First-principles data

[transition-state theory on r²SCAN+rVV10] hydroxyl-terminated α-Al2O3(0001), 15.3 bridging OH per nm², reaction O-H* + GaMe3 → O-GaMe2* + CH4 (first ligand exchange), 1.37 nm² cell (remark: this method missed its lab check on barriers): log10(k/s⁻¹) from the adsorbed state at 100 °C = -0.7, log10(k/s⁻¹) from the adsorbed state at 200 °C = 2.2, log10(k/s⁻¹) from the adsorbed state at 300 °C = 4.1, log10(k/s⁻¹) from the adsorbed state at 400 °C = 5.4
[transition-state theory on RPBE//r²SCAN+rVV10] otherwise bare GaN(11-20), reaction CH3* + H* → CH4(g) (recombinative desorption) at two bonded surface atoms (Ga-CH3 and N-H), 1.14 nm² cell (remark: r2SCAN+rVV10 missed its lab check on barriers): log₁₀ of the first-order rate constant for barrier crossing at 700 °C, in s⁻¹ = 3.0, log₁₀ of the first-order rate constant for barrier crossing at 900 °C, in s⁻¹ = 4.7, log₁₀ of the first-order rate constant for barrier crossing at 1100 °C, in s⁻¹ = 5.9
[transition-state theory on ωB97M-V//r²SCAN+rVV10] H-terminated Si(001)-(2×1) except at the reaction site, reaction C2H5* → H* + C2H4(g) (β-hydride elimination; the group's β H atom goes to the Si atom that bore the alkyl) at the two atoms of one dimer (Si-C2H5 and Si-H), 2.36 nm² cell (remark: not checked against measurements): log₁₀ of the first-order rate constant for barrier crossing at 400 °C, in s⁻¹ = -14.1, log₁₀ of the first-order rate constant for barrier crossing at 600 °C, in s⁻¹ = -7.8, log₁₀ of the first-order rate constant for barrier crossing at 800 °C, in s⁻¹ = -3.8, log₁₀ of the first-order rate constant for barrier crossing at 1000 °C, in s⁻¹ = -1.1
[transition-state theory on rev-vdW-DF2//r²SCAN+rVV10] Ru(0001) with 6.0 Cl/nm² on the terrace, etch step *RuCl + *Cl → RuCl2(g) (the Ru is an adatom, and takes Cl from the terrace), 1.01 nm² cell (remark: not checked against measurements; its electronic state is in doubt; the products lie above the transition state): log10 of the barrier-crossing rate constant in s⁻¹ at 25 °C = 9.8, log10 of the barrier-crossing rate constant in s⁻¹ at 250 °C = 11.1, log10 of the barrier-crossing rate constant in s⁻¹ at 600 °C = 11.8
[transition-state theory on HSE06-D3(BJ)//r²SCAN+rVV10 with a ωB97M-V cluster correction] otherwise Cl-covered Si(001)-2×1 with rebonded SB steps, reaction Cl* + H* → HCl(g) (recombinative desorption) at two neighbouring rebonded atoms at a step's foot (Si-Cl and Ge-H), 4.73 nm² cell (remark: r2SCAN+rVV10 missed its lab check on barriers; the products lie above the transition state; the saddle may be that of another motion): log₁₀ of the first-order rate constant for barrier crossing at 400 °C, in s⁻¹ = -4.1, log₁₀ of the first-order rate constant for barrier crossing at 600 °C, in s⁻¹ = 0.1, log₁₀ of the first-order rate constant for barrier crossing at 800 °C, in s⁻¹ = 2.8, log₁₀ of the first-order rate constant for barrier crossing at 1000 °C, in s⁻¹ = 4.6
[transition-state theory on HSE06-D3(BJ)//r²SCAN+rVV10] α-quartz SiO2(0001) with 9.7 geminal silanols per nm², etch step (*O)2Si(OH)2 + H2O(g) + H2O(g) → (*O)Si(OH)3 + *OH + H2O(g) (H2O breaking the Si-O back bond, with a second H2O as the proton's relay), 1.44 nm² cell (remark: r2SCAN+rVV10 missed its lab check on barriers): log10(k/s⁻¹) for barrier crossing from the adsorbed state at 25 °C = -23.9, log10(k/s⁻¹) for barrier crossing from the adsorbed state at 250 °C = -8.7, log10(k/s⁻¹) for barrier crossing from the adsorbed state at 600 °C = -0.5
[transition-state theory on rev-vdW-DF2//r²SCAN+rVV10] clean Si(001)-(2×1) apart from the reaction site, reaction H* + H* → H2(g) (recombinative desorption) at the two atoms of one dimer (Si-H and Sn-H), 2.36 nm² cell (remark: r2SCAN+rVV10 missed its lab check on barriers; the surface rearranged as it relaxed): log₁₀ of the first-order rate constant for barrier crossing at 400 °C, in s⁻¹ = 3.5, log₁₀ of the first-order rate constant for barrier crossing at 600 °C, in s⁻¹ = 5.8, log₁₀ of the first-order rate constant for barrier crossing at 800 °C, in s⁻¹ = 7.2, log₁₀ of the first-order rate constant for barrier crossing at 1000 °C, in s⁻¹ = 8.2
[transition-state theory on RPBE//r²SCAN+rVV10] otherwise clean silicon (001) surface with 2×1 periodicity and a single arsenic atom immediately below the reaction site, reaction H* + H* → H2(g) (recombinative desorption) at neighbouring atoms of two dimers in one row (Si-H and Si-H), 2.36 nm² cell (remark: r2SCAN+rVV10 missed its lab check on barriers; a bare dimer is flat rather than buckled in some state; its electronic state is in doubt; the path was followed in a higher electronic state): log₁₀ of the first-order rate constant for barrier crossing at 400 °C, in s⁻¹ = -3.4, log₁₀ of the first-order rate constant for barrier crossing at 600 °C, in s⁻¹ = 0.6, log₁₀ of the first-order rate constant for barrier crossing at 800 °C, in s⁻¹ = 3.1, log₁₀ of the first-order rate constant for barrier crossing at 1000 °C, in s⁻¹ = 4.9
[transition-state theory on HSE06-D3(BJ)//r²SCAN+rVV10 with a ωB97M-V cluster correction] H-covered Ge(001)-2×1, reaction H* + H* → H2(g) (recombinative desorption) at the two atoms of one dimer (Ge-H and Sn-H), 2.56 nm² cell (remark: r2SCAN+rVV10 missed its lab check on barriers; a higher saddle may lie on the way; the surface rearranged as it relaxed): log₁₀ of the first-order rate constant for barrier crossing at 300 °C, in s⁻¹ = -4.2, log₁₀ of the first-order rate constant for barrier crossing at 400 °C, in s⁻¹ = -1.6, log₁₀ of the first-order rate constant for barrier crossing at 500 °C, in s⁻¹ = 0.4
[transition-state theory on rev-vdW-DF2//r²SCAN+rVV10] clean (110) surface of Mo, reaction aniline → NHPh* + H* (dissociative adsorption), 1.12 nm² cell (remark: r2SCAN+rVV10 missed its lab check on barriers): log10(k/s⁻¹) from the adsorbed state at 100 °C = 3.4, log10(k/s⁻¹) from the adsorbed state at 200 °C = 5.5, log10(k/s⁻¹) from the adsorbed state at 300 °C = 6.9, log10(k/s⁻¹) from the adsorbed state at 400 °C = 7.8
[transition-state theory on r²SCAN+rVV10] amorphous HfF4, ligand transfer F* + BCl3 → Cl* + BFCl2, which hands Cl to a top Hf atom (originally bonded to 6 F), 1.39 nm² cell (remark: this method missed its lab check on barriers; a ligand has nearly transferred in the adsorbed state; a lower path may exist; much of the barrier may be the way back from a partly reacted state; one site of one small amorphous model): log10(k/s⁻¹) from the adsorbed state at 150 °C = 12.0
[transition-state theory on rev-vdW-DF2//r²SCAN+rVV10] NH2- and H-covered AlN(10-10), each outermost Al bearing one NH2 and each outermost N one H, reaction N-AlEt2* + NH3 + NH3 → N-AlEt(NH2)* + C2H6 + NH3 (co-reactant's ligand exchange; following N-H* + AlEt3 → N-AlEt2* + C2H6; the grafted Al is bonded to one N and one NH2 of the surface), 0.93 nm² cell (remark: r2SCAN+rVV10 missed its lab check on barriers; a higher saddle may lie on the way; a lower path may exist): log10(k/s⁻¹) from the adsorbed state at 100 °C = -10.9, log10(k/s⁻¹) from the adsorbed state at 200 °C = -6.4, log10(k/s⁻¹) from the adsorbed state at 300 °C = -3.5, log10(k/s⁻¹) from the adsorbed state at 400 °C = -1.4